DFT results

At the r2SCAN with spin–orbit coupling level, AgS3Sn2Te [R-3m] (remark: The undoped crystal's own electrons and holes change the coefficient by 10 μV/K or more up to 10¹⁹ per cm³ at 300 K, up to 10²⁰ at 600 K and up to 10²¹ at 900 K, and the second set's often at heavier doping and lower temperature too. Those values, of which some even have their sign reversed, hang on the gap, and on giving electrons and holes the same relaxation time. r2SCAN usually makes a gap too narrow. HSE06 gives these bands a gap of 0.49 eV) shows a undoped conductivity over relaxation time (300 K) of 0.23 ×10¹⁸ per Ω m s, a undoped conductivity over relaxation time (600 K) of 2.7 ×10¹⁸ per Ω m s and a undoped conductivity over relaxation time (900 K) of 7.1 ×10¹⁸ per Ω m s.
At the DFT (r2SCAN) level, wurtzite-stannite Cu2ZnGeS4 [Pmn21] shows a powder d of 21.9 pm/V, a largest d with pump and harmonic polarised alike of 51.8 pm/V and a Miller ratio of 0.072 pm/V.
According to DFT (r2SCAN), Al7InN8 [Cm] has a switching barrier upper bound of 375 meV/atom, a polar well depth upper bound of 232 meV/atom, an ideal switching field upper bound of 155 MV/cm and a non-polar reference's energy above the crystal of 375 meV/atom.
According to r2SCAN+rVV10, pertechnetyl fluoride (TcO3F) [P21/c] (temperature: 300 K) has a frequency below which heat is carried (50%) of 43 cm-1 and a frequency below which heat is carried (90%) of 216 cm-1.